First-principles data

Task: estimate the r²SCAN+rVV10 result for K3Mg2Cl6F [I4/mmm].
Answer: distance to the next valence band 0.00 eV

Task: estimate the DFT-r2SCAN result for HfCuKSeS₂ [Cmcm, no. 63].
Answer: distance to the next valence band 0.31 eV

Task: estimate the r²SCAN+rVV10 result for Ca₂RaAs₂ [P3̄m1, no. 164].
Answer: distance to the next valence band 0.00 eV

Q: What does r²SCAN+rVV10 give for C₁₅H₁₈Cl₂O₃ [P1̄, no. 2]?
A: The distance to the next valence band is 0.00 eV.

Task: estimate the DFT-r2SCAN result for Ba2InO3F [P4/nmm].
Answer: distance to the next valence band 0.00 eV

Task: estimate the DFT-r2SCAN result for RhPS [P2₁3, no. 198].
Answer: distance to the next valence band 0.00 eV

Q: What does r²SCAN+rVV10 give for SnCuLaTeSe₂ [Cmcm, no. 63]?
A: The distance to the next valence band is 0.00 eV.

Q: What does r²SCAN+rVV10 give for GaC3NH12 [R3m]?
A: The distance to the next valence band is 0.00 eV.

Task: estimate the r²SCAN+rVV10 result for ZnSrCsCl₅ [C2/c, no. 15].
Answer: distance to the next valence band 0.00 eV

Q: What does DFT-r2SCAN give for Li₂H₂Te [Immm, no. 71]?
A: The distance to the next valence band is 0.07 eV.

Task: estimate the r²SCAN+rVV10 result for C₆H₁₈Cl₄P₂Si [P2₁/c, no. 14].
Answer: distance to the next valence band 0.00 eV

Task: estimate the r²SCAN+rVV10 result for ordered In₀.₅Al₀.₅Se [P1̄, no. 2].
Answer: distance to the next valence band 0.99 eV

Task: estimate the DFT-r2SCAN result for LaTiVO6 [P3].
Answer: distance to the next valence band 0.12 eV

Q: What does r²SCAN+rVV10 give for C₂H₂BClF₃N [P1̄, no. 2]?
A: The distance to the next valence band is 0.00 eV.

Task: estimate the r²SCAN+rVV10 result for GeSCl [Cm].
Answer: distance to the next valence band 0.77 eV

Task: estimate the DFT-r2SCAN result for AlNa₂KH₆ [R3, no. 146].
Answer: distance to the next valence band 0.00 eV

Q: What does r²SCAN+rVV10 give for ZnSrAsI [R3̄m, no. 166]?
A: The distance to the next valence band is 0.00 eV.

Q: What does r²SCAN+rVV10 give for C₁₀H₂F₄O₂S [P1̄, no. 2]?
A: The distance to the next valence band is 0.09 eV.

Q: What does DFT-r2SCAN give for CaB2TeO6 [R-3]?
A: The distance to the next valence band is 1.55 eV.

Task: estimate the r²SCAN+rVV10 result for C₁₃H₈Cl₂O [C2/c, no. 15].
Answer: distance to the next valence band 0.00 eV

Q: What does DFT-r2SCAN give for BiBO₃ [Pna2₁, no. 33]?
A: The distance to the next valence band is 0.00 eV.

Task: estimate the r²SCAN+rVV10 result for Cs2PoBr6 [Fm-3m].
Answer: distance to the next valence band 0.08 eV

Q: What does r²SCAN+rVV10 give for C16H14N4O3S [P-1]?
A: The distance to the next valence band is 0.05 eV.

Task: estimate the DFT-r2SCAN result for K₂GaB₅O₁₀·4H₂O [C222₁, no. 20].
Answer: distance to the next valence band 0.00 eV